Computed values

| compound | system | functional | remark | mean O-Au ICOHP (added O bonded to 3 Au) [eV] | mean O-Au bond order ICOBI (added O bonded to 3 Au) |
|---|---|---|---|---|---|
| initially bare Au(111), after adsorbing 13.7 O per nm² | 0.87 nm² cell | r²SCAN+rVV10 | a rebuilt layer, which a real surface needn't reach; from a provisional projection | -2.76 | 0.39 |